Simulation summary

With r2SCAN with HSE06 band edges, we obtain for Cuᵢ in moganite (silicon(IV) oxide) (remark: further charges may be stable) a unpaired electrons (charge +2) of 1, a unpaired electrons (charge +1) of 0.00 and a unpaired electrons (charge -1) of 0.00. With r2SCAN with HSE06 band edges, we obtain for Si_N in CaCN₂ (calcium carbodiimide) [R3̄m] (remark: further charges may be stable) a unpaired electrons (charge +3) of 0.00, a unpaired electrons (charge +1) of 0.00, a unpaired electrons (charge 0) of 1 and a unpaired electrons (charge -1) of 0.00. Calculations on Cr on In's site in Ba2InSbSe5 [Cmc21] with r2SCAN+rVV10 with HSE06 band edges (remark: further charges may be stable; By its imaginary polar vibration the perfect crystal would distort at 0 K, and these numbers are for the undistorted form) yield a unpaired electrons (charge +1) of 2, a unpaired electrons (charge 0) of 3, a unpaired electrons (charge -1) of 4 and a unpaired electrons (charge -2) of 5. With r2SCAN with HSE06 band edges, we obtain for Cl_S in Cu₁₀Te₄S₁₃ [Cm] (4b position, fractional coordinates 0.37, 0.37, 0.52) (remark: further charges may be stable) a unpaired electrons (charge 0) of 1 and a unpaired electrons (charge -1) of 0.00. Calculations on N on O's site in CaZnOS [P63mc] with r2SCAN with HSE06 band edges yield a unpaired electrons (charge +1) of 2, a unpaired electrons (charge 0) of 1 and a unpaired electrons (charge -1) of 0.00. Calculations on B vacancy in h-BN [P63/mmc] with r2SCAN+rVV10 with HSE06 band edges yield a unpaired electrons (charge +2) of 1, a unpaired electrons (charge +1) of 0.00, a unpaired electrons (charge 0) of 1, a unpaired electrons (charge -1) of 2, a unpaired electrons (charge -2) of 1 and a unpaired electrons (charge -3) of 0.00. Calculations on Cd on Ge's site in chalcopyrite CdGeP2 [I-42d] with r2SCAN with HSE06 band edges yield a unpaired electrons (charge 0) of 0.00, a unpaired electrons (charge -1) of 1 and a unpaired electrons (charge -2) of 0.00. With r2SCAN+rVV10 with HSE06 band edges, we obtain for La_Ca in CaSn₂F₆ [P1̄] a unpaired electrons (charge +1) of 0.00, a unpaired electrons (charge 0) of 1 and a unpaired electrons (charge -1) of 0.00. Calculations on interstitial Lu in Lu4Hf3O12 [P-1] with r2SCAN with HSE06 band edges (remark: further charges may be stable) yield a unpaired electrons (charge +3) of 0.00, a unpaired electrons (charge +2) of 1 and a unpaired electrons (charge +1) of 0.00. Calculations on Mg_Sb in Sb₂(SO₄)₃ (antimonous sulfate) [P2₁/c] (4e (0.35, 0.06, 0.78)) with r2SCAN with HSE06 band edges (remark: further charges may be stable) yield a unpaired electrons (charge 0) of 1 and a unpaired electrons (charge -1) of 0.00. Calculations on Zn_Se in Zn₃BeSe₄ [P4̄3m] with r2SCAN with HSE06 band edges yield a unpaired electrons (charge +2) of 0.00, a unpaired electrons (charge +1) of 1, a unpaired electrons (charge 0) of 0.00, a unpaired electrons (charge -1) of 1 and a unpaired electrons (charge -2) of 0.00. With r2SCAN+rVV10 with HSE06 band edges, we obtain for V_Sb in Sr₂MgSb₂ [Cmc2₁] (site at 0 0.44 0.79, multiplicity 4, Wyckoff letter a) a unpaired electrons (charge +2) of 1, a unpaired electrons (charge +1) of 0.00 and a unpaired electrons (charge 0) of 1.